Sc2Co3Ga [R-3m] | PBEsol | density of states within about 0.4 eV of the Fermi level: 1.262 states/eV per atom
BiZrHfSb, film, in (112̄0) orientation,, thickness ~10 Å, Pb replacing the outermost Bi atoms | optB88-vdW | work function: 3.9 eV
Ag₃FrS₂ [P3̄m1], Cl_S, site fraction 1/12 | r2SCAN | net spin moment of the cell: 1 μB | largest spin moment on one atom: 0.163 μB
Ni3Sn-type La3Al [P63/mmc], (0001) surface, 8.1 Å film | r²SCAN+SOC | density of states within about 0.2 eV of the Fermi level: 1.153 states/eV per atom
Zn₁₁AuSr [P1̄], neutral V_Zn (next to 10 Zn), 26 atoms per supercell, pure elements as reference | SG4 (remark: doubtful: it includes the strain energy of another functional's geometry) | formation energy: 1.0 eV
Pb3O4 [Pbam], Nb substituting for Pb (site 1 of 2), 1 in 12 | PBEsol (remark: doubtful) | net spin moment of the cell: 0.500 μB | largest spin moment on one atom: 0.102 μB
AlSc₃Y₂N₆ [Pm] | r2SCAN | lattice constant a: 5.619 Å | lattice constant b: 3.230 Å | lattice constant c: 7.907 Å
Pt₃HfSe₈ [C2/m], isolated sheet, N = 2 layers | HSE06+D3 | computed smallest direct gap: 1.373 eV
Sr3Ga2P4 [C2/c], Hg substituting for Ga, 1 in 8 | vdW-DF3-opt1 | computed widest gap near the Fermi level: 0.934 eV | computed gap between filled and empty levels: 0.000 eV
Cd3Al2GaBi3Te3 [Cm] | TM | formation energy: -0.1 eV/atom
InCuAg₂S₄ [I4̄] | r2SCAN | lattice constant a: 5.687 Å | lattice constant c: 10.88 Å
Cu₂LaMg [P6₃/mmc] | PBEsol | formation energy: -0.1 eV/atom
SnPtHf₆ [Pm3̄], neutral Hf_Pt, supercell of 32 atoms | HSE03 | density of states within about 0.4 eV of the Fermi level: 0.918 states/eV per atom
Bi₂RhMg₆ (101̄0) surface [P6̄2m], thickness t = 7.0 Å | HSE06 (remark: doubtful: it includes the strain energy of another functional's geometry) | surface energy: 0.5 J/m2
ZnPd₂Fe (1 1 0) surface [P4/mmm], thickness t = 3.9 Å | HSE12s | work function: 4.4 eV
Zn₂HfSc (1 1 0) surface [Fm3̄m], thickness t = 4.6 Å | HSE06 | work function: 3.4 eV
TeO3 [C2/m], sheet, 2 layers | HSE06+D3 | cleavage energy: 0.2 J/m2
ScCu9In2 [C2/m], neutral Cu vacancy (site 3 of 3), 36-atom cell, from the pure elements | PET-MAD-S 1.6 (machine-learned potential) | formation energy: 1.0 eV
YFe4P12 [Im-3], Se substituting for P, 4.17% Se | r²SCAN+rVV10 | density of states within about 0.4 eV of the Fermi level: 0.452 states/eV per atom
Sn₃TaS₈ [P3̄m1], As_S (site 4 of 4), site fraction 1/24 | rVV10 | density of states within about 0.4 eV of the Fermi level: 0.308 states/eV per atom
TiGeO₄, film, in (100) orientation,, around 9 Å in thickness, indices relative to the ordered structure's axes, outermost Ti exchanged for Nb | HSE12s+SOC (remark: doubtful: this k-mesh is coarse for a metal) | work function: 4.4 eV
Y₆C₂NTe₃ (0 1 0) surface [C2/m], thickness t = 16.9 Å | HSE06 | density of states within about 0.2 eV of the Fermi level: 0.323 states/eV per atom
Ta₄Hf₃C₇ [C2/m] | AM05 | density of states within about 0.4 eV of the Fermi level: 0.242 states/eV per atom
wurtzite-stannite SnHgAg₂Se₄, Te_Ag, site fraction 1/8 | PBEsol (remark: doubtful: the moment doesn't fit the electron count, so bands are partly filled on this k-mesh) | computed gap between filled and empty levels: 0.000 eV